Compound  Case  Theory  Remark  ΔG (separated reactants → TS5, H transfer, T = 25 °C) [kJ/mol]
the aqueous cleavage of the Si-N bond of Si(NH2)F2-NHSiH3 (a cluster model of silicon nitride) by F⁻  3 further explicit waters, etchant at 1 mol/L, associative path  ωB97M-V/SMD//B3LYP-D4  this method missed its lab check; in ωB97M-V/SMD it lies below a neighboring minimum, so is no barrier from that side  5.0
Si–N bond cleavage in Si(NH2)3-NHSiH3 (silicon nitride cluster model) via acid hydrolysis with aqueous H3O⁺  3 extra explicit H2O, [etchant] = 1 M, associative pathway  DLPNO-CCSD(T)/CBS//B3LYP-D4 plus ωB97M-V/SMD solvation  this method missed its lab check; in ωB97M-V/SMD it lies below a neighboring minimum, so is no barrier from that side  -50.2